Simulation summary

| Formula | Case | Theory | Remark | Result |
|---|---|---|---|---|
| slab model of the orthorhombic Pca21 ZrO2 (001) surface (free-standing, 6 cation layers) | polar axis [001], 1×2 slab with 2 OH⁻ added to the positively poled face and 2 H⁺ to the negatively poled face, 2 Zr replaced by Sc and 1 O removed per 53 Å² cell, Sc in the outermost cation layer of the positively poled face | r2SCAN on r2SCAN+rVV10 geometries | not checked against measurements; includes a lasting rearrangement of the host | solution energy of Sc taking up bixbyite Sc2O3 and giving off monoclinic ZrO2 0.025 eV per Sc |
| free-standing wurtzite (P6_3mc) GaN(0001) slab with 7 cation layers | 2×2 cell, 3 pairs of OH⁻ (+ face) and H⁺ (− face), 1 Ga → Sc per 35 Å² cell, dopants mid-film in the middle layers | r2SCAN+rVV10 | not checked against measurements | solution energy (taking up rock-salt ScN and giving off wurtzite GaN) 1.225 eV per Sc |